DFT results

a-In0.85Sn0.15O1.57 by r2SCAN+rVV10 (remark: a learned potential made the glass; this method failed its lab check; its conductivities tend to be low) => harmonic (Allen-Feldman) thermal conductivity at 600 K 0.911 W/mK
amorphous Hf41Ta37Ge22 oxide by r2SCAN+rVV10 (remark: a learned potential made the glass; this method failed its lab check; its conductivities tend to be low) => harmonic (Allen-Feldman) thermal conductivity at 100 K 0.359 W/mK, harmonic (Allen-Feldman) thermal conductivity at 150 K 0.482 W/mK, harmonic (Allen-Feldman) thermal conductivity at 200 K 0.573 W/mK, harmonic (Allen-Feldman) thermal conductivity at 250 K 0.641 W/mK, harmonic (Allen-Feldman) thermal conductivity at 400 K 0.759 W/mK, harmonic (Allen-Feldman) thermal conductivity at 500 K 0.798 W/mK
a-Zn0.74Sn0.26O1.26 by r2SCAN+rVV10 (remark: a learned potential made the glass; this method failed its lab check; its conductivities tend to be low) => harmonic (Allen-Feldman) thermal conductivity at 600 K 0.913 W/mK
a-Al0.69La0.31O1.5 by r2SCAN+rVV10 (remark: a learned potential made the glass; this method failed its lab check; its conductivities tend to be low) => harmonic (Allen-Feldman) thermal conductivity at 600 K 1.08 W/mK
a-Ge5Se43Te52 by r2SCAN+rVV10 (remark: a learned potential made the glass; this method failed its lab check; its conductivities tend to be low) => harmonic (Allen-Feldman) thermal conductivity at 100 K 0.125 W/mK, harmonic (Allen-Feldman) thermal conductivity at 150 K 0.129 W/mK, harmonic (Allen-Feldman) thermal conductivity at 200 K 0.130 W/mK, harmonic (Allen-Feldman) thermal conductivity at 250 K 0.131 W/mK, harmonic (Allen-Feldman) thermal conductivity at 400 K 0.132 W/mK, harmonic (Allen-Feldman) thermal conductivity at 500 K 0.132 W/mK
a-Al0.75Sr0.25O1.375 by r2SCAN+rVV10 (remark: a learned potential made the glass; this method failed its lab check; its conductivities tend to be low) => harmonic (Allen-Feldman) thermal conductivity at 100 K 0.427 W/mK, harmonic (Allen-Feldman) thermal conductivity at 150 K 0.622 W/mK, harmonic (Allen-Feldman) thermal conductivity at 200 K 0.764 W/mK, harmonic (Allen-Feldman) thermal conductivity at 250 K 0.867 W/mK, harmonic (Allen-Feldman) thermal conductivity at 400 K 1.04 W/mK, harmonic (Allen-Feldman) thermal conductivity at 500 K 1.10 W/mK
a-As45S17Se38 by r2SCAN+rVV10 (remark: a learned potential made the glass; this method failed its lab check; its conductivities tend to be low) => harmonic (Allen-Feldman) thermal conductivity at 100 K 0.138 W/mK, harmonic (Allen-Feldman) thermal conductivity at 150 K 0.147 W/mK, harmonic (Allen-Feldman) thermal conductivity at 200 K 0.151 W/mK, harmonic (Allen-Feldman) thermal conductivity at 250 K 0.153 W/mK, harmonic (Allen-Feldman) thermal conductivity at 400 K 0.155 W/mK, harmonic (Allen-Feldman) thermal conductivity at 500 K 0.156 W/mK
a-B42N19O9Si30 (2.638 g/cm3) by r2SCAN+rVV10 (remark: a learned potential made the glass; this method failed its lab check; its conductivities tend to be low) => harmonic (Allen-Feldman) thermal conductivity at 100 K 0.443 W/mK, harmonic (Allen-Feldman) thermal conductivity at 150 K 0.669 W/mK, harmonic (Allen-Feldman) thermal conductivity at 200 K 0.829 W/mK, harmonic (Allen-Feldman) thermal conductivity at 250 K 0.941 W/mK, harmonic (Allen-Feldman) thermal conductivity at 400 K 1.12 W/mK, harmonic (Allen-Feldman) thermal conductivity at 500 K 1.17 W/mK